Calculated properties

bismutocolumbite (NbBiO₄), (121) facet, outermost layer O, subsurface O and 2 O, from the bulk band edges by r2SCAN → electron affinity 3.95 eV
Al₂ZnGeN₄ (space group I4̄2m), In-for-Zn substitution (In_Zn), atomic chemical potentials pinned by the products of host decomposition by r2SCAN with HSE06 band edges → formation energy with Fermi level at valence band top (charge +1) -1.26 eV, formation energy with Fermi level at valence band top (charge 0) 2.92 eV
(101) InPd₆Ti surface (space group P4/mmm), outermost layer 2 Pd, subsurface TiPd and, on the other side, outermost layer PdIn, subsurface 2 Pd by r2SCAN → mean surface energy 1.83 J/m², mean tensile surface stress averaged over directions 1.6 N/m
AlHg₂CuTe₄ (space group Pmn2₁), vacancy on the Cu sublattice (V_Cu) by r2SCAN+rVV10 with HSE06 band edges → transition level above valence band (0/-1) 0.03 eV, transition level below conduction band (0/-1) 0.98 eV
(001) MnTi₂Hf surface (space group Immm), outermost layer Ti, subsurface HfMn by r2SCAN → tensile surface stress averaged over directions 1.0 N/m
AlCdSbS (space group R3m), In-for-Cd substitution (In_Cd), at the chemical potential limit most favorable to the defect by r2SCAN+rVV10 with HSE06 band edges (remark: further charges may be stable) → formation energy with Fermi level in mid gap 0.75 eV
alpha-Al2O3 (space group R-3c), H on O's site, in the growth that favours it most by r2SCAN with HSE06 band edges (remark: further charges may be stable) → formation energy with Fermi level at valence band top (charge +1) -3.24 eV, formation energy with Fermi level at valence band top (charge 0) 3.80 eV, formation energy with Fermi level at valence band top (charge -1) 10.97 eV
MgSeO₄ (space group Pnma), Cl-for-O substitution (Cl_O), crystallographic site 4c, frac. coords. [0.12, 0.25, 0.79] by r2SCAN with HSE06 band edges (remark: further charges may be stable) → transition level above valence band (+1/-1) 3.00 eV, transition level below conduction band (+1/-1) 2.62 eV
MgSe₂O₅ (space group Pbcn) by r2SCAN → energy above hull 0.0 meV/atom, cohesive energy 4.04 eV/atom, density 4.06 g/cm³
ZnS (space group P3m1), Zn vacancy, site 1b at 1/3 2/3 0.13 by r2SCAN with HSE06 band edges → unpaired electrons (charge +2) 0.00, unpaired electrons (charge 0) 0.00, unpaired electrons (charge -1) 1, unpaired electrons (charge -2) 0.00
C₁₆H₁₇N₃O₄ (space group P1̄), vacancy on the H sublattice (V_H), 2i position, fractional coordinates 0.19, 0.44, 0.7 by r2SCAN+rVV10 with HSE06 band edges (remark: further charges may be stable) → unpaired electrons (charge +1) 0.00, unpaired electrons (charge 0) 1, unpaired electrons (charge -1) 0.00
(101̄0) InLu₂ surface (space group P6₃/mmc), outermost layer a half layer of Lu, subsurface LuIn by r2SCAN → outer atoms move out from slab middle (Lu) -0.33 Å
Cd7ZnTe8 (space group F-43m), (210) surface, ending in 2 Te (out of 3 Te) over Cd3Zn, from the bulk band edges by HSE06 → electron affinity 4.49 eV
bixbyite Y₂O₃, O vacancy hopping, q = +2 by r2SCAN (remark: not checked against measurements) → migration barrier (one hop, over the third shortest distance, 3.12 Å) 0.55 eV
SrB2O4 (space group Pbcn), (102) surface, ending in half a plane of O over half a plane of B2O2, half a plane of SrO2, half a plane of B2O2, half a plane of O and Sr, from the bulk band edges by r2SCAN → electron affinity 1.32 eV
(101̄0) MoHfP surface (space group P6̄2m), outermost layer Hf, subsurface P by r2SCAN → tensile surface stress averaged over directions 1.7 N/m
(001) VCu₃Ba₂S₆ surface (space group C2/c), outermost layer Cu, subsurface S by r2SCAN → outer atoms move out from slab middle (Cu) -0.71 Å
α-Mg3Bi2 (space group P-3m1), O on Bi's site by r2SCAN+rVV10 with HSE06 band edges → transition level above valence band (+1/0) 0.24 eV, transition level below conduction band (+1/0) 0.00 eV
Ta₂Cu₃Tl₃S₈ (space group C2), H interstitial (Hᵢ) by HSE06 → transition level above valence band (+1/-1) 1.62 eV, transition level below conduction band (+1/-1) 1.00 eV
(110) GaInCuAgTe₄ surface (space group I4̄), outermost layer Te, subsurface AgGa, from the bulk band edges by HSE06 → ionization energy 5.28 eV
BaSrNb4O12 (space group P4/mmm), (211) surface, ending in half a plane of O over 2 Nb, from the bulk band edges by HSE06 → ionization energy 7.45 eV
(110) VY₂O₅ surface (space group C2/c), outermost layer O, subsurface VO, from the bulk band edges by r2SCAN+U → ionization energy 4.48 eV
Ga3Al2P3S3 (space group Pmm2), P vacancy, site 1c at 0.5 0 0.74 by DD-RSH-CAM (remark: further charges may be stable) → transition level above valence band (+3/+1) 0.45 eV, transition level below conduction band (+3/+1) 2.51 eV, transition level above valence band (+1/-1) 1.49 eV, transition level below conduction band (+1/-1) 1.47 eV, transition level above valence band (-1/-3) 2.65 eV, transition level below conduction band (-1/-3) 0.31 eV
C-type Sc₂O₃, Si-for-Sc substitution (Si_Sc) by HSE06 → transition level above valence band (+1/-1) 5.08 eV, transition level below conduction band (+1/-1) 0.61 eV
SrCa2P2 (space group P-3m1), O on P's site, in the growth that favours it most by r2SCAN+rVV10 with HSE06 band edges → formation energy with Fermi level at valence band top (charge +1) -0.15 eV, formation energy with Fermi level at valence band top (charge 0) 1.66 eV, formation energy with Fermi level at valence band top (charge -1) 4.07 eV
spinel MgGa2O4 (space group Fd-3m), (110) surface, ending in half a plane of O over half a plane of Ga, half a plane of O and MgGaO2 by r2SCAN → outer atoms move out from slab middle (O) 0.01 Å
(010) V₂HfO₆ surface (space group C2/m), outermost layer V2HfO6, subsurface V2HfO6, from the bulk band edges by r2SCAN+U → electron affinity 4.25 eV
Na3Cd2AsO6 (space group C2/m), As vacancy by r2SCAN with HSE06 band edges → zero phonon line (electron capture at charge 0) 1.49 eV, relaxation energy (electron capture at charge 0) 0.63 eV, mean phonon energy (electron capture at charge 0) 44 meV, lower bound on the Huang Rhys factor (electron capture at charge 0) 14.3, classical barrier to nonradiative capture (electron capture at charge 0) 0.30 eV, emission peak if radiative (electron capture at charge 0) 0.86 eV
AgTlICl (space group P3m1) by r2SCAN+rVV10 → volume 34.3 Å³/atom
MgZnSe2 (space group Pmn21), Co on Mg's site by HSE06 → transition level above valence band (0/-1) 2.88 eV, transition level below conduction band (0/-1) 0.10 eV
CaGeO₃ perovskite (space group Pnma), vacancy on the O sublattice (V_O), Wyckoff position 8d at (0.21, 0.54, 0.71) by r2SCAN with HSE06 band edges → zero phonon line (hole capture at charge +1) 3.06 eV, relaxation energy (hole capture at charge +1) 1.13 eV, mean phonon energy (hole capture at charge +1) 58 meV, lower bound on the Huang Rhys factor (hole capture at charge +1) 19.5, classical barrier to nonradiative capture (hole capture at charge +1) 0.83 eV, emission peak if radiative (hole capture at charge +1) 1.93 eV
Ga₄SrO₇ (space group C2/c), neutral vacancy on the Ga sublattice (V_Ga), 8f position, fractional coordinates 0.12, 0.44, 0.76, gallium-rich environment by r2SCAN → formation energy 8.58 eV